Simulation summary

Within r²SCAN+rVV10, the (010) surface of Fe2CoNi3 (space group Cmmm) (15.7 Å film) is found to have a density of states within about 0.2 eV of the Fermi energy of 0.653 states/eV per atom, a spin polarization near the Fermi level of -56.57 % and a maximum local spin moment of 3.260 μB.

Within DFT (PBEsol), Mg$_{4}$Ag$_{3}$ (space group I4/mmm, tetragonal) is found to have a density of states within about 0.2 eV of the Fermi energy of 0.270 states/eV per atom.

A freestanding sheet of ZrTe$_{3}$ (space group P2$_{1}$/m, monoclinic) (number of layers: 2) was studied in SCAN+rVV10, where its density of states within about 0.2 eV of the Fermi energy equals 0.264 states/eV per atom.

MgCuP (space group P$\bar{6}$2m, hexagonal) was studied in r²SCAN+rVV10, where its density of states within about 0.2 eV of the Fermi energy equals 0.013 states/eV per atom.